Task: estimate the DFT-r2SCAN result for Ba2CaSnTe4 (P2/m).
Answer: lowest optical phonon at the zone centre (negative if imaginary) 33.61 cm⁻¹, mean electronic relative permittivity 7.552 and long-wavelength refractive index (mean over directions) 2.748

Q: What does DFT-PBEsol give for gamma-calcium orthosilicate?
A: The lowest optical phonon at the zone centre (negative if imaginary) is 74.97 cm⁻¹, the mean electronic relative permittivity is 3.026 and the long-wavelength refractive index (mean over directions) is 1.740.
Experimentally, it has a refractive index of 1.654 (γ, at 589 nm, greatest principal value).

Task: estimate the EAM (force field) result for MgAgAl4 (C2/m).
Answer: lowest optical phonon at the zone centre (negative if imaginary) 75.62 cm⁻¹

Q: What does MACE-MPA-0 (machine-learned potential) give for InAl4SbAs4 (Imm2)?
A: The lowest optical phonon at the zone centre (negative if imaginary) is 52.14 cm⁻¹.

Q: What does PET-OMat-S (machine-learned potential) give for stannite Cu2ZnSiTe4 (under an applied pressure of 6 GPa)?
A: The lowest optical phonon at the zone centre (negative if imaginary) is 39.58 cm⁻¹.

Q: What does DFT-PBEsol give for Ag2HgSnS2Se2 (Fmm2) (-1.2% biaxial strain in the (001) plane)?
A: The lowest optical phonon at the zone centre (negative if imaginary) is 19.30 cm⁻¹.

Q: What does DFT-r2SCAN give for Na4Pt2S2TeSe (Cm)?
A: The lowest optical phonon at the zone centre (negative if imaginary) is 74.27 cm⁻¹.

Q: What does DFT-PBEsol give for PbGe2Si2 (R3m)?
A: The lowest optical phonon at the zone centre (negative if imaginary) is 30.15 cm⁻¹, the mean lattice thermal conductivity at 300 K is 15.49 W/(m K), the lattice thermal conductivity across the c axis at 300 K is 19.47 W/(m K) and the mean lattice thermal conductivity at 300 K with a single isotope of each element is 16.80 W/(m K).

Task: estimate the rVV10 result for SrOBr (C2/m) (at 6 GPa).
Answer: lowest optical phonon at the zone centre (negative if imaginary) 89.24 cm⁻¹

Task: estimate the DFT-r2SCAN result for Cu3Ga (I4/mmm).
Answer: lowest optical phonon at the zone centre (negative if imaginary) 144.4 cm⁻¹

Q: What does DFT-PBEsol give for Ca2AuGa3 (Cm)?
A: The lowest optical phonon at the zone centre (negative if imaginary) is 71.66 cm⁻¹.

Task: estimate the DFT-r2SCAN result for ScZrRuFe (F-43m) (-2.25% biaxial (001) strain at constant perpendicular cell length).
Answer: lowest optical phonon at the zone centre (negative if imaginary) 200.0 cm⁻¹

Q: What does DFT-PBEsol give for MnOsAl (P4/nmm) (+2% uniaxial strain parallel to [100])?
A: The lowest optical phonon at the zone centre (negative if imaginary) is 126.0 cm⁻¹.

Task: estimate the DFT-HSE06 result for Zr3Mg (Pmmm).
Answer: lowest optical phonon at the zone centre (negative if imaginary) 104.1 cm⁻¹

Q: What does HISS give for ordered MoGe0.5Sn0.5 (R-3m)?
A: The lowest optical phonon at the zone centre (negative if imaginary) is -72.91 cm⁻¹.

Q: What does DFT-PBEsol give for CsGeSbI6 (P312) (under an applied pressure of 4 GPa)?
A: The lowest optical phonon at the zone centre (negative if imaginary) is -32.85 cm⁻¹.

Task: estimate the DFT-PBEsol result for SnTiGe2Te2 (P4mm).
Answer: lowest optical phonon at the zone centre (negative if imaginary) 39.54 cm⁻¹

Task: estimate the rVV10 result for cinnabar (mercury(II) sulfide) (P3_221) ((11-20) biaxial strain, ε = +1.6%).
Answer: lowest optical phonon at the zone centre (negative if imaginary) 34.12 cm⁻¹

Task: estimate the DFT-HSE06 result for B19 TiAu martensite ((001) biaxial strain, ε = +0.5%).
Answer: lowest optical phonon at the zone centre (negative if imaginary) 74.37 cm⁻¹

Task: estimate the DFT (LDA) result for gamma-iron disilicide ((111) biaxial strain, ε = -1%).
Answer: lowest optical phonon at the zone centre (negative if imaginary) 314.8 cm⁻¹

Q: What does DFT-r2SCAN give for rhombohedral potassium metaniobate (R3m)?
A: The lowest optical phonon at the zone centre (negative if imaginary) is 185.3 cm⁻¹.

Q: What does DFT-PBEsol give for Zn4CdS3Se2 (I4mm)?
A: The lowest optical phonon at the zone centre (negative if imaginary) is 31.32 cm⁻¹.

Task: estimate the optPBE-vdW result for MgPtPd2 (P4/mmm) ((001) biaxial strain, ε = +2%).
Answer: lowest optical phonon at the zone centre (negative if imaginary) 108.4 cm⁻¹

Q: What does HISS give for Ti2W (I4/mmm)?
A: The lowest optical phonon at the zone centre (negative if imaginary) is 144.3 cm⁻¹.